Calculated properties

Sn1 Zr2 (Pnma), interstitial O by r2SCAN → binding energy of a single interstitial O atom 4.70 eV, excess volume of the cell with one added O atom over the pristine cell 5.6 Å^3, change in total magnetization of the cell upon insertion of one O atom 0.00 μ_B
Nb3Si2 (P4/mbm), interstitial O by r2SCAN → binding energy of a single interstitial O atom 2.04 eV, excess volume of the cell with one added O atom over the pristine cell 7.1 Å^3, change in total magnetization of the cell upon insertion of one O atom 0.00 μ_B
C54 TiGe2 (Fddd), interstitial O by r2SCAN → binding energy of a single interstitial O atom 0.87 eV, excess volume of the cell with one added O atom over the pristine cell 13.8 Å^3, change in total magnetization of the cell upon insertion of one O atom 0.00 μ_B
B2 Fe1 Nb2 (P4/mbm), interstitial O by r2SCAN → binding energy of a single interstitial O atom 1.81 eV, excess volume of the cell with one added O atom over the pristine cell 4.2 Å^3, change in total magnetization of the cell upon insertion of one O atom 0.52 μ_B
Ge2 Si1 Zr5 (I4/mcm), interstitial O by r2SCAN → binding energy of a single interstitial O atom 4.49 eV, excess volume of the cell with one added O atom over the pristine cell 11.0 Å^3, change in total magnetization of the cell upon insertion of one O atom 0.00 μ_B
Hf1 Re2 (P6_3/mmc), interstitial O by r2SCAN → binding energy of a single interstitial O atom 1.66 eV, excess volume of the cell with one added O atom over the pristine cell 7.5 Å^3, change in total magnetization of the cell upon insertion of one O atom 0.00 μ_B
Ba1 Fe1 Ge2 Mn4 Sb1 (P4/mmm), interstitial O by r2SCAN → binding energy of a single interstitial O atom 2.50 eV, excess volume of the cell with one added O atom over the pristine cell 3.2 Å^3, change in total magnetization of the cell upon insertion of one O atom 0.13 μ_B
Cs1 Sb2 Sn1 Ta3 (C2/m), interstitial O by r2SCAN+rVV10 → binding energy of a single interstitial O atom 2.22 eV, excess volume of the cell with one added O atom over the pristine cell 12.5 Å^3, change in total magnetization of the cell upon insertion of one O atom 0.00 μ_B
Eu3 Fe1 O6 (Cmc2_1), O self-interstitial by r2SCAN+U → binding energy of a single interstitial O atom -0.71 eV, excess volume of the cell with one added O atom over the pristine cell 10.9 Å^3, change in total magnetization of the cell upon insertion of one O atom 0.00 μ_B, magnitude of ΔV on incorporation of one O atom 10.9 Å^3
tetragonal Ba2YCu3O6, O self-interstitial by r2SCAN+U → binding energy of a single interstitial O atom 0.77 eV, excess volume of the cell with one added O atom over the pristine cell 0.3 Å^3, change in total magnetization of the cell upon insertion of one O atom 0.00 μ_B, magnitude of ΔV on incorporation of one O atom 0.3 Å^3
Sb6 Ti5 (P-31c), interstitial O by r2SCAN → binding energy of a single interstitial O atom 2.40 eV, excess volume of the cell with one added O atom over the pristine cell 5.0 Å^3, change in total magnetization of the cell upon insertion of one O atom 0.00 μ_B
Nb5In (P4/mmm), interstitial O by r2SCAN (remark: in a cell of 24 atoms) → binding energy of a single interstitial O atom 4.02 eV, excess volume of the cell with one added O atom over the pristine cell 7.5 Å^3